Computed values

HISS gives the nickel gallium germanide Ni$_9$GaGe$_2$ (space group No. 164) (remark: doubtful) an enthalpy of mixing ΔH$_{mix}$ from the Pm-3m end members Ni$_3$Ge and Ni$_3$Ga of -73.13 meV per atom.

GGA-PBEsol gives Li$_2$Mg$_2$AsP (space group No. 115) (superlattice, 1/1 stacking) a static dielectric constant κ of 12.0.

AM05 predicts that Pb3Se4 (space group C2/m) (on the lattice of Sn3Se4) has a DOS within ~0.2 eV of E$_F$ of 0.459 states/eV per atom.

GGA-PBEsol gives KCsLi2S2 (space group P4mm) a polarization-averaged long-wavelength refractive index of 2.004 and an optical birefringence (extraordinary minus ordinary) of -0.034.

MACE-MPA-0 (machine-learned potential) gives Mg2Sc2Ni (space group I4/mmm) (+2% biaxial strain in the (001) plane) an E(ε) − E(0) of 4.527 meV per atom and a mean in-plane stress σ$_∥$ (positive = tensile) of 1.765 GPa.

GGA-PBEsol gives CaMg$_2$PAs (space group No. 156) an effective mass of electrons of 0.38 m_e.

GGA-PBEsol predicts that ordered W$_{0.2}$Mo$_{0.8}$C (space group No. 187) (remark: without LO-TO splitting) has a highest phonon wavenumber at q = 0 (without LO–TO splitting) of 732 cm^-1.

GGA-PBEsol predicts that the strontium tin arsenide SrSnAs (space group No. 63) (remark: doubtful) has a DOS within ~0.2 eV of E$_F$ of 0.390 states/eV per atom.